First-principles data

Task: estimate the r2SCAN+rVV10 result for Sn<sub>2</sub>SiO<sub>6</sub> [P4<sub>2</sub>/mnm].
Answer: calculated E<sub>g</sub>^dir 2.51 eV

Task: estimate the HSE06 result for cesium monosilicide [I4<sub>1</sub>/acd].
Answer: calculated E<sub>g</sub>^dir 1.77 eV

Task: estimate the r2SCAN+U result for scandium orthoaluminate [P6<sub>3</sub>/mmc].
Answer: calculated E<sub>g</sub>^dir 5.13 eV

Q: What does HSE06 give for AlScAg<sub>2</sub>O<sub>4</sub> [P2/m]?
A: The calculated E<sub>g</sub>^dir is 3.25 eV and the calculated energy gap including spin-orbit interaction is 2.97 eV.

Q: What does HSE06 give for LiBa<sub>4</sub>OsO<sub>10</sub>B<sub>2</sub> [I-42m]?
A: The calculated E<sub>g</sub>^dir is 2.49 eV.

Q: What does HSE06 give for Sc<sub>2</sub>CaRb<sub>2</sub>Te<sub>5</sub> [R3m]?
A: The calculated E<sub>g</sub>^dir is 1.36 eV and the calculated energy gap including spin-orbit interaction is 0.69 eV.

Q: What does HSE06 give for CsCuFe2Se4 [Pma2]?
A: The calculated E<sub>g</sub>^dir is 1.88 eV and the calculated energy gap including spin-orbit interaction is 1.50 eV.

Q: What does HSE06 give for Mg2Al4ZrSiN8 [P1]?
A: The calculated E<sub>g</sub>^dir is 4.73 eV and the calculated energy gap including spin-orbit interaction is 4.48 eV.

Q: What does HSE06 give for Ca2CuFeO3S [P4/nmm]?
A: The calculated E<sub>g</sub>^dir is 2.55 eV.

As measured, Sb2Se3 (orthorhombic, Pnma) has a smallest direct gap of 1.17 eV (298 K).
Task: estimate the r2SCAN+rVV10 result for rhombohedral diantimony triselenide [R-3m].
Answer: calculated E<sub>g</sub>^dir 0.15 eV

Task: estimate the r2SCAN+U result for HfNiCuO<sub>4</sub> [P2/c].
Answer: calculated E<sub>g</sub>^dir 0.73 eV

Q: What does HSE06 give for BaCo2O4 [I41/a]?
A: The calculated E<sub>g</sub>^dir is 3.00 eV.